Simulation summary

[harmonic transition-state theory on RPBE//rev-vdW-DF2] the reaction CHCHCHCC* → CHCHCH* + C2* on Si-terminated PtSi(011) (axes b < a < c): log10(k_rev/s⁻¹) at 300 °C, per site at unit coverages = 2.9
[RPBE//rev-vdW-DF2] adlayer of I* on ScSi(010) (Sc/Si termination, c < a < b), supercell area of 1.16 nm² (remark: not checked against measurements; the program warned about an electronic state): adsorbate formation energy averaged over the layer, 6.0 nm⁻², with the chemical potential set by I2(g) = -1.82 eV, adsorbate formation energy averaged over the layer, 6.9 nm⁻², with the chemical potential set by I2(g) = -1.67 eV
[rev-vdW-DF2] solid Ru(C9H12)(C6H10)(CO) (C9H12 has SMILES C1=CC2CC=CC(C1)C2, C6H10 has SMILES C=C(C)C(=C)C), molecular solid crystallizing in P-1, primitive cell containing 2 formula units: average ruthenium–carbon bond length = 2.189 Å, shortest intermolecular C···H distance = 2.66 Å, shortest H···H contact between neighboring molecules = 2.27 Å, shortest intermolecular O···H distance = 2.58 Å, shortest intermolecular Ru···O distance = 4.29 Å
[PBEsol on HSE06 geometries] N2OSi2 in #36, Cu(Si) defect, charge -1, spin 1, about C1 symmetry, nucleus: Cu with 1 O at 1.82 Å and 3 N at 1.87 to 1.91 Å, part of the defect and with the most spin: integrated spin magnetization in the atom's Voronoi volume = 0.830 electrons